Computed values

## dissociation of adsorbed N2O into adsorbed N2 and O on Mo(110) with 2.3 preadsorbed Cp ligands per nm², 1.75 nm² cell
rev-vdW-DF2 results
remark: not checked against measurements; an adsorbed state may be short-lived; it may split as it lands
ΔrE for separately adsorbed species: -2.93 eV

## reaction Zr(CH3CH(CH2)CH3)Cp2Cl* → ZrCp2Cl* + CH3CH(CH2)CH3* on Al-terminated D023-ZrAl3(110)
RPBE//rev-vdW-DF2 results
remark: this method puts whole depositions too far uphill
ΔrE for separately adsorbed species: -0.62 eV

## SiO2(0001) (α-quartz, bare, siloxane termination), reaction WF6 → WF5* + F* (dissociative adsorption), 1.44 nm² cell
RPBE//r2SCAN+rVV10 results
remark: not checked against measurements; another bond may react more easily; may be largely strain
E(product) − E(separated reactants): 3.36 eV

## the reaction Si3H8* → SiH3SiH2* + SiH3* on Ni-terminated δ-Ni2Si(100) (axes b < a < c) precovered with 5.7 CO per nm², 1.05 nm² cell
optB88-vdW//rev-vdW-DF2 results
remark: not checked against measurements; the layer rearranges into a higher form than its reference, and a lower one may exist; it may split as it lands
ΔrE for separately adsorbed species: -1.20 eV

## dissociation of adsorbed CH3CH2OH into adsorbed CH2CH2OH and H on the Ru(0001) surface precovered with 1.9 MeCp ligands per nm², 1.59 nm² cell
optB88-vdW//rev-vdW-DF2 results
remark: not checked against measurements
ΔrE for separately adsorbed species: -0.03 eV

## dimerized silicon (100)-(2×1) with one Si–H bond per dimer atom, reaction Si-H* + SiH2(NMe2)2 → Si-SiH2(NMe2)* + HNMe2 (ligand exchange on a hydrogen-ended surface), 1.18 nm² cell
HSE06-D3(BJ)//r2SCAN+rVV10 results
remark: not checked against measurements; the by-product is still bonded
reaction energy from isolated reactants to adsorbed products (before desorption): 0.23 eV

## scission of surface-bound RuCl(CO) into surface-bound RuCl and CO on the Al/Ru termination of RuAl(110)
r2SCAN+rVV10//rev-vdW-DF2 results
remark: this method puts whole depositions too far uphill; the slab's lower magnetic state isn't used
ΔrE for separately adsorbed species: -0.16 eV

## the reaction SiH2I2* → SiHI2* + H* on Si-terminated C54-TiSi2(111) precovered with 5.9 I per nm², 1.36 nm² cell
RPBE//rev-vdW-DF2 results
remark: not checked against measurements; the surface itself rearranges; the layer rearranges into a higher form than its reference, and a lower one may exist; the layer has a lower arrangement that the search missed
ΔrE for separately adsorbed species: 0.90 eV